DFT results

Q: What does r²SCAN+rVV10 give for Nd2USe5 (space group Pnma)?
A: The compression modulus is 69 GPa.

Q: What does r²SCAN+rVV10 give for La6PTe3S2 (space group C2/m)?
A: The compression modulus is 70 GPa.